Computed values

Formula & Space group & System & Method & Remark & Result \\
\hline
MoPd12 & Im-3 & neutral Mo interstitial, 26-atom cell & HISS & - & D(E) averaged from about 0.4 eV below to about 0.4 eV above E$_{F}$ 0.539 states/eV per atom \\
WCrO$_{4}$ & Cmmm & - & HSE & not the ground state & D(E) averaged from about 0.4 eV below to about 0.4 eV above E$_{F}$ 0.084 states/eV per atom; spin polarization near E$_{F}$ 17.19 %; largest local spin magnetic moment μ$_{spin}$ 2.598 μ_B \\
TiTaCoRuAl4 & Pmm2 & - & OFR2 & - & D(E) averaged from about 0.4 eV below to about 0.4 eV above E$_{F}$ 0.648 states/eV per atom \\
Pt$_{9}$In$_{2}$Bi & P4/mmm & substitutional tin on the bismuth site, 1 out of 4 & GGA-PBEsol & - & D(E) averaged from about 0.4 eV below to about 0.4 eV above E$_{F}$ 0.501 states/eV per atom \\
ScHfMn4 & F-43m & - & HSE & - & D(E) averaged from about 0.4 eV below to about 0.4 eV above E$_{F}$ 0.779 states/eV per atom; spin polarization near E$_{F}$ -53.52 %; largest local spin magnetic moment μ$_{spin}$ 3.285 μ_B \\
Ru$_{3}$CoRh$_{2}$Al$_{6}$ & Cmmm & neutral ruthenium-site vacancy (site 1 of 2), 36 atoms/cell & GGA-PBEsol & - & D(E) averaged from about 0.4 eV below to about 0.4 eV above E$_{F}$ 0.474 states/eV per atom \\
Ag2Cu3 & P42/m & neutral Ag-on-Cu antisite (next to 6 Ag and 6 Cu), 30-atom cell & r²SCAN & - & D(E) averaged from about 0.4 eV below to about 0.4 eV above E$_{F}$ 0.270 states/eV per atom \\
Ta$_{3}$Mo$_{5}$ & P4/mmm & substitutional vanadium on the molybdenum site (next to 2 Mo and 6 Ta), 1 out of 20 & BEEF-vdW & - & D(E) averaged from about 0.4 eV below to about 0.4 eV above E$_{F}$ 0.635 states/eV per atom \\
CaCoGa$_{4}$ & Pmma & neutral cobalt-site vacancy, 24 atoms/cell & DFT-LDA & - & D(E) averaged from about 0.4 eV below to about 0.4 eV above E$_{F}$ 0.347 states/eV per atom \\
Ge9Si2C & P3m1 & - & HISS & - & D(E) averaged from about 0.4 eV below to about 0.4 eV above E$_{F}$ 0.042 states/eV per atom \\
Mg2La3Au3Sn & Amm2 & Ag substituting for Mg, 1 in 8 & GGA-PBEsol & - & D(E) averaged from about 0.4 eV below to about 0.4 eV above E$_{F}$ 0.656 states/eV per atom \\
Ba$_{8}$Sr$_{6}$Ir & R$\bar{3}$ & - & GGA-PBEsol & - & D(E) averaged from about 0.4 eV below to about 0.4 eV above E$_{F}$ 1.278 states/eV per atom; Hill shear modulus 6.67 GPa; modulus of elasticity (Hill average) 16.66 GPa; single-crystal elastic constant C11 23.55 GPa; single-crystal elastic constant C12 6.30 GPa; single-crystal elastic constant C13 3.63 GPa \\
Zr$_{2}$PtPd$_{5}$ & Pbam & - & GGA-PBEsol & - & D(E) averaged from about 0.4 eV below to about 0.4 eV above E$_{F}$ 0.612 states/eV per atom \\
Zr$_{3}$AlN & Cmcm & substitutional hafnium on the zirconium site (14-fold site), 1 out of 18 & HSE & - & D(E) averaged from about 0.4 eV below to about 0.4 eV above E$_{F}$ 0.418 states/eV per atom \\
Nb$_{2}$MoAl$_{9}$ & C2/m & - & GGA-PBEsol & - & D(E) averaged from about 0.4 eV below to about 0.4 eV above E$_{F}$ 0.273 states/eV per atom; spin polarization near E$_{F}$ 10.14 %; largest local spin magnetic moment μ$_{spin}$ 0.309 μ_B \\
Sr$_{2}$MgAu$_{4}$Ge$_{3}$ & P$\bar{4}$m2 & neutral gold-site vacancy (site 3 of 3), 30 atoms/cell & HSE & - & D(E) averaged from about 0.4 eV below to about 0.4 eV above E$_{F}$ 0.353 states/eV per atom \\
NiZnAl4 & Fddd & Sn substituting for Al, 1 in 16 & HSE & - & D(E) averaged from about 0.4 eV below to about 0.4 eV above E$_{F}$ 0.240 states/eV per atom \\
Hf2Nb2WC5 & R3m & B substituting for C (next to 3 Hf and 3 W), 1 in 20 & r²SCAN & - & D(E) averaged from about 0.4 eV below to about 0.4 eV above E$_{F}$ 0.267 states/eV per atom \\
Nb$_{3}$MoS$_{7}$Se & R3m & - & GAM & - & D(E) averaged from about 0.4 eV below to about 0.4 eV above E$_{F}$ 0.569 states/eV per atom \\
Mg$_{14}$InBi & P$\bar{6}$m2 & neutral interstitial indium, 48 atoms/cell & HSE & - & D(E) averaged from about 0.4 eV below to about 0.4 eV above E$_{F}$ 0.369 states/eV per atom \\
ZrNi$_{2}$Al$_{5}$ & I4/mmm & substitutional titanium on the zirconium site, 1 out of 5 & r²SCAN & - & D(E) averaged from about 0.4 eV below to about 0.4 eV above E$_{F}$ 0.305 states/eV per atom \\
Ba$_{2}$Ag & Pnma & - & HSE & - & D(E) averaged from about 0.4 eV below to about 0.4 eV above E$_{F}$ 0.957 states/eV per atom \\
Ag$_{3}$In & P6$_{3}$/mmc & substitutional lead on the indium site, 1 out of 6 & r²SCAN & - & D(E) averaged from about 0.4 eV below to about 0.4 eV above E$_{F}$ 0.304 states/eV per atom \\
Co$_{4}$Ga$_{3}$Sn & R$\bar{3}$m & neutral cobalt-on-gallium antisite defect (8-fold site), 32 atoms/cell & r²SCAN & - & D(E) averaged from about 0.4 eV below to about 0.4 eV above E$_{F}$ 0.429 states/eV per atom; spin polarization near E$_{F}$ -8.34 %; net μ$_{spin}$ per cell 14.69 μ_B; largest local spin magnetic moment μ$_{spin}$ 2.241 μ_B \\